DFT results

Crystal & Space group & Functional & Remark & ΔH_mix relative to AlB2N3 (I-4m2) and AlB2P3 (I-4m2) [meV/atom] \\
\hline
Al2B4P3N3 & C2, No. 5 & r2SCAN & doubtful: the cell and its end members may not have kept one structure & 472.1 \\